DFT results

## α-cristobalite SiO2(101) with 4.9 single silanols per nm², band of the O-H stretch of hydrogen-bonded OH bonded to Si (the highest in wavenumber of 3 such; one mode per cell) at the reacting site after the step O-H* + Si(nPr)(OMe)3 → O-Si(OMe)3* + C3H8, 1.6 nm² cell
GGA-PBEsol results
remark: such values missed their lab check in r2SCAN+rVV10; the product may have lower forms
ω_harm: 3379 cm^-1